DFT results

## a shorted capacitor of tetragonal (P4mm) PbTiO3 (001) between Cr(001) electrodes, 17 cation planes thick, ending in TiO2, bcc Cr strained to fit the film, abrupt single-domain model, at the interface that the polarization points away from
r2SCAN+rVV10 results
remark: not checked against measurements
area-normalised count of contacts from film oxygen to electrode chromium: 13.3 per nm²
shortest distance from a film oxygen atom to an electrode chromium atom: 1.87 Å
average O(film)–Cr(electrode) contact distance: 1.87 Å
area-normalised count of contacts from film titanium to electrode chromium: 33.2 per nm²
shortest distance from a film titanium atom to an electrode chromium atom: 2.93 Å
average Ti(film)–Cr(electrode) contact distance: 3.05 Å

## short-circuited Cr(001)/BaTiO3(001)/Cr(001) capacitor with a tetragonal P4mm film, 17 cation planes thick, ending in BaO, bcc Cr strained to fit the film, abrupt single-domain model, polarity named as it started, at the interface that the polarization points toward
r2SCAN+rVV10 results
remark: not checked against measurements; the film lost most of its polarization as it relaxed
area-normalised count of contacts from film oxygen to electrode chromium: 6.4 per nm²
shortest distance from a film oxygen atom to an electrode chromium atom: 1.75 Å
average O(film)–Cr(electrode) contact distance: 1.75 Å
area-normalised count of contacts from film barium to electrode chromium: 31.8 per nm²
shortest distance from a film barium atom to an electrode chromium atom: 2.75 Å
average Ba(film)–Cr(electrode) contact distance: 3.48 Å